Calculated properties

| Crystal | Symmetry | Case | Theory | Remark | Result |
|---|---|---|---|---|---|
| substitutional Mg on the Mo site at the (112)[1-10] symmetric tilt grain boundary of C11b MoSi2 | - | with 2.44 solute atoms per square nanometre | PBEsol + Landauer transport | the same calculation in r2SCAN missed its lab check on pure metals' clean boundaries; may not be converged; sensitive to the cell, as the crystal has few channels | RA_doped − RA_clean -2.3 fΩ m²; area-specific resistance 11.4 fΩ m²; average probability of electron reflection 62.1 %; specific Landauer conductance (per unit area) 0.05464 ×10¹⁵ S/m² |
| HfO2:Mn (Pca2₁, 6.25% cation-site substitution, 3.12% of O sites vacant for charge balance) | - | fully relaxed, single Hf30Mn2O62 SQS | hybrid DFT (HSE06) | not checked against measurements | average high-frequency dielectric constant ε_∞ 4.35 |
| amorphous InGaZnO4 of low density (5.53 g/cm³) | - | O atom (bonded to 1 In, 1 Ga and 2 Zn; 3.51 Å from the defect) at interstitial H (charge +1; as a hydroxyl; nearest metals In at 2.6 Å, In at 2.6 Å, Ga at 2.8 Å, Zn at 3.1 Å and In at 3.1 Å) | DFT (r2SCAN) | such values missed their lab check; a learned potential made the glass; includes a lasting rearrangement of the glass | ¹⁷O quadrupolar coupling constant C_Q 3.15 MHz; quadrupole asymmetry parameter η 0.88 |
| adsorbate-free TiN(100) paired with non-crystalline SiO2 bearing 4.1 OH per square nanometre | - | initial uptake of (2,4-dimethylpentadienyl)(ethylcyclopentadienyl)ruthenium after the inhibitor aniline (100 Pa; a layer with a one-molecule gap in each cell wherever it stays), p_precursor = 10 Pa | transition-state theory on r2SCAN+rVV10 (no better than guessing on published processes) | this method missed its lab check on sticking probabilities; first steps on ideal surfaces, not a film's selectivity; one patch of a glass that a learned potential made; the slab has a lower form; this approach missed its lab check on selectivity; uptake on SiO2 is rough; uptake on TiN(100) is rough | log10 of the uptake rate on TiN(100) over that on SiO2 at 250 °C -33.2; log10 of the uptake rate on TiN(100) over that on SiO2 at 350 °C -28.9 |
| beta-Si3N4 | P63/m | Mg on Si's site next to P on Si's site, charge -1, C1 symmetry, local vibrational mode: the highest of 4 found about its light atoms, mostly of atoms other than the defect's P | PBEsol at r2SCAN's lattice | further local modes may be missing | harmonic wavenumber 1199 cm^-1 |
| zinc-blende Ge0.5Si0.5 | - | Sn_Ge center, ordered host, 1×10²⁰ defects per cm³ in charge state 0 | HSE06 (partly with r2SCAN force constants) + T-matrix and Boltzmann transport | the same calculation in r2SCAN missed its lab check; the real, disordered material conducts heat much less well | LTC at 300 K with a 20 nm boundary MFP 8.99 W m⁻¹ K⁻¹; LTC at 300 K with a 100 nm boundary MFP 20.3 W m⁻¹ K⁻¹; LTC at 300 K with a 1000 nm boundary MFP 40.8 W m⁻¹ K⁻¹ |
| non-crystalline In–Ga–Zn oxide with [In]:[Ga]:[Zn] = 2:1:1 | - | O atom (bonded to 2 In and 2 Ga at 1.85 to 2.43 Å), no defects, quench #7 | r2SCAN with semicore states | such values missed their lab check; a learned potential made the glass | ¹⁷O quadrupolar coupling constant C_Q -3.31 MHz |
| 4H-SiC | P63mc | N on C's site next to interstitial H, on the quasi-cubic site of C, net spin 1 μB at charge +1 and 0 μB at charge 0 | DD-r2SCAN + one-dimensional multiphonon theory with HSE06 coupling | one charge is never the lowest (negative U); other routes probably dominate; such values missed their lab check badly, and real capture can be far faster | electron-capture cross section of the +1 charge state at 300 K, direct multiphonon process 1.5e-22 cm² |
| silyl-transfer reaction YCl3 + SiH4 → Y(SiH3)Cl2 + HCl in the gas phase | - | - | PBE0-D3(BJ)//ωB97X-D3(BJ) | not checked against measurements | Δ_rH(298 K) 218.8 kJ/mol |
| ZrO2:K (Pca2₁, 6.25% cation-site substitution, 4.69% of O sites vacant for charge balance) | - | fully relaxed, one Zr30K2O61 special quasirandom structure (SQS), single-domain, x_1 along the long axis and x_3 along P, with P referenced to fluorite | DFT (LDA) | not checked against measurements; a more distorted form of the stress-free polar phase is lower | d33 -3.5 pm/V; d31 0.6 pm/V; d32 -5.0 pm/V; d15 -1.5 pm/V; d24 6.7 pm/V; effective thin-film piezoelectric constant d33,f, clamped in plane, along c -4.99 pm/V |
| amorphous indium-zinc oxide (1:3 In:Zn) | - | O atom (bonded to 1 In and 2 Zn; to 1 In and 3 Zn without the defect; 3.06 Å from the defect) at an O vacancy holding one H (charge +1; as H on metal; the missing O was bonded to 3 In and 1 Zn; nearest metals Zn at 2.0 Å, In at 2.1 Å, In at 2.2 Å, In at 2.7 Å and Zn at 2.8 Å) | LAK on r2SCAN geometries | such values missed their lab check; a learned potential made the glass | ¹⁷O quadrupolar coupling constant C_Q 4.40 MHz |
| bare W(110) | - | reaction MoF6 → MoF4* + F* + F* (in which further bonds part too), 1.13 nm² cell | optB88-vdW//r2SCAN+rVV10 | r2SCAN+rVV10 missed its lab check on barriers; a higher saddle may lie on the way; a structure isn't fully relaxed; its electronic state is in doubt; other bonds change too; the saddle may be that of another motion | activation energy E_a referenced to the adsorbed state 0.05 eV; apparent activation energy relative to the separated reactants -2.71 eV |
| PdAl | P213 | interstitial N | PBEsol + defect scattering theory | not checked against measurements | specific residual resistivity (dilute limit) 64.0 μΩ cm per at.% |
| O at the coincidence interface of Ir(111) with TiN(001) | - | one solute atom per 1.02 nm², matched at 16:11 surface cells, rotated by 4.3°, TiN strained by 3.6% and 0.3% | DFT (r2SCAN) | not checked against measurements; an idealized interface, with no sites tried inside the TiN | ΔE_seg (free surface) for a solute moving from a bulk Ir substitutional site onto the Ir fracture surface, negative if bound -3.75 eV |
| BH3 adsorbed on the (111) face of rhodium with an existing adlayer of 1.3 acac/nm² | - | 1.57 nm² cell, acac: acetylacetonate | rev-vdW-DF2 | - | net atoms-in-molecules (AIM) charge of the adsorbate -0.09 e; adsorption-induced work function change -0.05 eV; highest harmonic vibrational frequency of the adsorbate 1912 cm^-1 |
| c-[CH2CH2CHCHCH] adsorbed on NiSi2(111) with Si termination | - | - | optB88-vdW//rev-vdW-DF2 | the same calculation in rev-vdW-DF2 missed its lab check | formation energy relative to CH4(g) and H2(g) 4.02 eV |